## Hf3Ru3As2Te (P-62m, hexagonal)
r2SCAN+rVV10 results
magnetic moment: 0.00 μ_B/atom

## CsHf2V3O12 (R-3c), temperature: 300
r2SCAN+U results
r²SCAN+U Boltzmann transport lattice thermal conductivity κ_lat along [001] at 300 K: 1.02 W m-1 K-1

## HfMoB4 (P6/mmm, hexagonal)
DFT (r2SCAN) results
ΔE_f: -0.67 eV/atom

## Ti5ReOs4 (R-3m, rhombohedral)
DFT (r2SCAN) results
ΔE_f: -0.75 eV/atom

## Ni7O6(SeO4) (R-3m)
r2SCAN+U results
compression modulus: 154 GPa

## Ba2CuO3 (P4_2/mmc, tetragonal)
r2SCAN+U with independent particles and r2SCAN+U's gap, where absorption reaches 1 per μm results
remark: by direct transitions alone, 0.64 eV above the indirect gap
E(α = 1 μm⁻¹): 1.61 eV

## MgNiO2 (P4/mmm, tetragonal)
r2SCAN+U, from the elastic constants results
polycrystalline P-wave velocity V_P: 8.26 km/s
polycrystalline transverse sound velocity: 4.88 km/s
Debye temperature θ_D calculated from elastic constants: 769 K

## 1T-germanium(IV) sulfide, bands: hse06, direction: fastest, kelvin: 300, field: 100, length: 50
ensemble Monte Carlo (on r2SCAN's valleys corrected by HSE06) results
MC-simulated electron mobility μ_n along the applied field: 170 cm²/Vs

## PbSn7O16 (P2, monoclinic)
AMSET (on r2SCAN's bands) results
electron mobility in the photodiode: 296.3 cm²/Vs
photodiode hole mobility μ_h: 2.8 cm²/Vs

## V4Mo2C5 (C2/m, monoclinic), spin-orbit: if heavy
isotropic Eliashberg theory in r2SCAN results
r2SCAN superconducting transition temperature from isotropic Eliashberg theory including any spin-orbit correction: 1.7 K

## MgHg2CdTe4 (I-42m, tetragonal)
r2SCAN+rVV10 results
V/N: 34.3 A^3/atom

## SrHg3Ti4O12 (R3, rhombohedral)
r2SCANh results
computed smallest direct gap: 3.24 eV
bandgap calculated with spin–orbit coupling (SOC): 3.14 eV
theoretical density: 7.79 g/cm3
E_hull (compound itself excluded from the hull): 39 meV atom⁻¹